{"formula": "gas-phase ion-pair formation e⁻ + La(OH)(OiPr)2 → La(OH)(OiPr)⁺ + OiPr⁻ + e⁻", "xc": "B2GP-PLYP-D3(BJ)//ωB97X-D3(BJ)", "remark": "not checked against measurements", "thermodynamic threshold (T = 0 K) [eV]": 7.78}
{"formula": "gas-phase ion-pair formation e⁻ + Ni(OH)(dmap) → Ni(OH)⁻ + dmap⁺ (rearranged) + e⁻", "case": "dmap: 1-dimethylamino-2-propoxo", "xc": "B2GP-PLYP-D3(BJ)//ωB97X-D3(BJ)", "remark": "not checked against measurements; a ground state's spin is unsure", "thermodynamic threshold (T = 0 K) [eV]": 8.04}